Within r2SCAN meta-GGA, an O vacancy with added NH near the interface of amorphous SiO2 on amorphous InGaZnO4 (1.3 Å into the amorphous InGaZnO4 from interface 1) (remark: one site in one model; a lower structure may be missing; the passivant doesn't stay bonded at the defect; includes a wider rearrangement of the stack; not checked against measurements) is found to have a binding energy with respect to a gas-phase NH radical, positive when bound, with charge q = +2 before and after of 1.74 eV and a binding energy relative to an isolated NH radical (positive if bound) with the Fermi level at the valence band maximum of amorphous InGaZnO4 of 2.01 eV.
an O-vacancy defect with NH added, near the a-Al2O3/a-InGaZnO4 heterointerface (within non-crystalline InGaZnO4, 0.7 Å from interface no. 2) was studied in r2SCAN meta-GGA (remark: one site in one model; a lower structure may be missing; not checked against measurements), where its energy released on attaching a gas-phase NH radical with E_F midway between the VBM and CBM of amorphous InGaZnO4 equals 3.22 eV and its energy needed to detach the bound NH as a free radical when the Fermi level lies at the conduction band minimum (CBM) of amorphous InGaZnO4 equals 4.73 eV.